First-principles data

AlTbB4 (No. 55) by phonons alone in r²SCAN, at 300 K → mean free path of electrons at 300 K in r2SCAN 23.1 nm